Calculated properties

crystal  symmetry  system  method  energy relative to the unstrained structure [meV/atom]  average in-plane normal stress (+ tensile, − compressive) [GPa]
Ag$_2$CdSiS$_4$  Pmn2$_1$, No. 31  under biaxial strain of -1.2% in the (010) plane  MACE-MPA-0+D3(BJ) (machine-learned potential)  1.051  -0.635